First-principles data

BaSrPb [Pnma]
functional: r2SCAN meta-GGA
energy of formation: -0.76 eV per atom

tetragonal strontium magnesium molybdenum oxide
functional: HSE06 hybrid DFT
energy of formation: -2.67 eV per atom

B2 caesium hydride
functional: r2SCAN meta-GGA
energy of formation: -0.25 eV per atom
experiment: CsH (fcc, Fm-3m): formation enthalpy = -54.21 kJ/mol, or -0.2809 eV/atom

Bi3O3SCl [P4/nmm]
functional: r2SCAN+rVV10
energy of formation: -1.26 eV per atom

Lu6Ni2Ga [Immm]
functional: r2SCAN meta-GGA
energy of formation: -0.40 eV per atom

Br [Cmce]
functional: r2SCAN+D3
energy of formation: 0.00 eV per atom

Fe2CoGe [F-43m]
functional: r2SCAN meta-GGA
energy of formation: -0.09 eV per atom

Sr3MnFeO7 [I4mm]
functional: r2SCAN meta-GGA
energy of formation: -2.56 eV per atom